When Cu diffusion along the Σ19 (331)[1-10] symmetric tilt grain boundary in fcc Al is calculated with RPBE (remark: the same calculation in r2SCAN missed its lab check), the excess energy of Cu on a substitutional site over the most favorable Cu configuration there is 0.09 eV, the energy of the Cu–vacancy complex on Al sites above the most stable Cu configuration there is 0.41 eV and the Cu interstitial(cy) energy relative to the Cu ground-state configuration there is 0.00 eV.
When Cu diffusion along the Σ7 (21-30)[0001] symmetric tilt grain boundary in hcp Ru is calculated with RPBE (remark: the same calculation in r2SCAN missed its lab check), the excess energy of Cu on a substitutional site over the most favorable Cu configuration there is 0.00 eV, the energy of the Cu–vacancy complex on Ru sites above the most stable Cu configuration there is 0.73 eV and the Cu interstitial(cy) energy relative to the Cu ground-state configuration there is 0.89 eV.